DFT results

According to r²SCAN, AgAu2Zn (space group Cmmm) has a NN Ag–Au separation of 2.84 Å and a NN Au–Zn separation of 2.84 Å.

At the r²SCAN level, PdCu₂ (space group C2/m) shows a NN Pd–Cu separation of 2.55 Å and a shortest Cu–Cu distance of 2.56 Å.

According to r²SCAN, RaS₂O₇ (space group P1̄) has a NN S–O separation of 1.44 Å and a NN Ra–O separation of 2.87 Å.

According to r²SCAN, PtAu₅ (space group Cmmm) has a shortest Au–Au distance of 2.83 Å and a NN Pt–Au separation of 2.83 Å.

At the r²SCAN level, CaNb(BO₃)₂ (space group R3̄) shows a NN B–O separation of 1.38 Å, a NN Nb–O separation of 2.06 Å and a NN Ca–O separation of 2.38 Å.

At the r²SCAN level, Ir₂AgGa₂ (space group P4/mbm) shows a NN Ir–Ga separation of 2.53 Å and a NN Ir–Ag separation of 2.79 Å.

At the r²SCAN level, ordered Sr₁.₅Ca₃.₅Zn₂ (space group C2/m) shows a NN Ca–Zn separation of 3.06 Å and a NN Sr–Zn separation of 3.28 Å.

At the r2SCAN+rVV10 level, Bi₃S₄Cl (space group C2/m) shows a NN Bi–S separation of 2.70 Å and a NN Bi–Cl separation of 3.19 Å.